First-principles data

Task: estimate the TASK result for an Al vacancy near the interface of a SiO2 layer on the polar faces of Al0.25Ga0.75N (1.4 Å into the Al0.25Ga0.75N from interface 2, the N face, (000-1), of Al0.25Ga0.75N against SiO2, at a site bonded to 4 N) (remark: one site in one model; the defect moves or rebonds away from this site; includes a wider rearrangement of the stack; the same calculation in HSE06 missed its lab check).
Answer: E_t − E_v (+1/0), Al0.25Ga0.75N 1.71 eV and E_t − E_v (0/-1), Al0.25Ga0.75N 0.57 eV

Task: estimate the TASK result for Ga_Si near the Si3N4/Al0.25Ga0.75N heterointerface on the polar faces (1.9 Å into the amorphous Si3N4 from interface 1, the metal face, (0001), of Al0.25Ga0.75N against Si3N4, at a site bonded to 4 N) (remark: one site in one model; the glass itself may hold the carrier; includes a wider rearrangement of the stack; involves a charge at which the stack's own anions bond to each other; the defect moves or rebonds away from this site; the same calculation in HSE06 missed its lab check).
Answer: E_t − E_v (+1/-1), Al0.25Ga0.75N 0.96 eV

Task: estimate the r2SCAN result for a near-interface interstitial O atom in the Al2O3-on-Al0.25Ga0.75N(0001) stack (5.9 Å into the Al0.25Ga0.75N from interface 1, the Ga face, (0001), of Al0.25Ga0.75N against Al2O3, bonded to 1 Al + 3 Ga at charge +2, bonded to 1 Al + 2 Ga at charge -2) (remark: one site in one model; a metastable level in HSE06; the same calculation in HSE06 missed its lab check).
Answer: E_t − E_v (0/-1), Al0.25Ga0.75N 2.74 eV

Task: estimate the HSE06 result for gallium vacancy near the heterointerface of pseudomorphic Al0.25Ga0.75N grown on GaN(0001) (3.5 Å into the Al0.25Ga0.75N from interface 2, the N face, (000-1), of GaN against Al0.25Ga0.75N, at a site bonded to 4 N) (remark: one site in one model; the defect moves or rebonds away from this site; includes a wider rearrangement of the stack; this method missed its lab check).
Answer: E_t − E_v (+3/0), Al0.25Ga0.75N 0.94 eV and E_c − E(+3/0), Al0.25Ga0.75N 2.78 eV